Computed values

Crystal; Symmetry; System; Functional; Remark; Result
AuCu3-type LaPd3; -; -; LDA+SOC; -; mean Fermi velocity 7.387 10⁵ m/s
Mg3B5C; Amm2; -; revPBE; doubtful: it includes the strain energy of another functional's geometry; formation energy -0.11 eV/atom
HfW2TaO8; P2/m; -; PW91; doubtful: it includes the strain energy of another functional's geometry; formation energy -2.42 eV/atom
indium cobalt oxide InCoO3; P63/mmc; -; PBEsol; doubtful: it includes the strain energy of another functional's geometry; formation energy -1.23 eV/atom
wurtzite ZnS; -; B4-type starting model; LDA; doubtful: it includes the strain energy of another functional's geometry; energy relative to the P63mc structure 1.37 meV/atom
cesium oxide Cs2O; R-3m; -; revPBE+D3(BJ); doubtful: it relaxed to a cell whose proportions differ from the given one's by over 8%; electron effective mass 0.37 m_e
InGaPSb; R3m; (0001) plane strained biaxially by -0.5%; PBEsol; without LO-TO splitting; highest zone-center phonon 340 cm-1
rock-salt YS; -; at 3 GPa; WC; -; "density of states within about 0.2 eV of the Fermi level 0.425 states/eV per atom; mean Fermi velocity 9.249 10⁵ m/s"
strontium iron oxide SrFeO2; P4/mmm; (001) plane strained biaxially by +0.8%; WC; -; magnetic moment 0.75 μB/atom
Mg2SnGeO6; R3; -; r2SCAN; -; electron effective mass 0.34 m_e
HfZrSi2O8; I-4m2; +4.5% biaxial strain in the (001) plane, other dimensions held; PBEsol; -; mean in-plane stress, positive in tension 15.75 GPa
GeSi3O8; C2; (001) plane strained biaxially by +2%; PBEsol; -; "longest distance from O to its first shell of neighbours 1.762 Å; strain normal to the (001) plane 0.151 %"